1. CuRhO2 (C2/m): PBEsol bulk modulus B_0 187 GPa
2. orthorhombic As₄CaFe₄Sr (Cmmm): PBEsol bulk modulus B_0 90 GPa